IrCu2 (#12) by r²SCAN => electric field gradient V_zz at Ir 9.27 ×10²¹ V/m², EFG asymmetry parameter η at the Ir site 0.83, modulus of the iridium nuclear quadrupole coupling e²Qq/h 183 MHz, highest pure quadrupole resonance frequency of iridium 101 MHz